{"compound": "fcc calcium metal", "space_group": "Fm3̄m", "method": "PBE+D3", "magnetization M [μB/atom]": 0.0}